{"compound": "TaSiC2", "space_group": "No. 8", "system": "(010)-oriented surface, 4.9 Å slab", "method": "r2SCAN", "work function [eV]": 4.50}
{"compound": "La2AgCu", "space_group": "P4/mmm", "system": "(110) surface, 10.5 Å film", "method": "HSE06", "work function [eV]": 2.85}
{"compound": "In5AlAs3Sb3", "space_group": "No. 38", "system": "(010)-oriented surface, 8.6 Å slab", "method": "LDA", "work function [eV]": 4.57}
{"compound": "Au3Sn2Sb", "system": "(110)-oriented film, ~13 Å thick, indexed on the ordered crystal's axes", "method": "HSE06", "work function [eV]": 4.42}
{"compound": "Sc3Sb2S", "space_group": "No. 164", "system": "(11-20)-oriented surface, 7.8 Å slab", "method": "HSEsol+SOC", "work function [eV]": 3.91}
{"compound": "Nb6VPd", "space_group": "No. 139", "system": "(100)-oriented surface, 4.6 Å slab", "method": "r2SCAN+SOC", "work function [eV]": 4.28}
{"compound": "La4In3", "space_group": "R-3", "system": "(11-20) surface, 14.6 Å film", "method": "BEEF-vdW", "work function [eV]": 2.93}
{"compound": "VSnO4", "space_group": "No. 109", "system": "(110)-oriented surface, 4.6 Å slab", "method": "LDA", "remark": "doubtful", "work function [eV]": 5.90}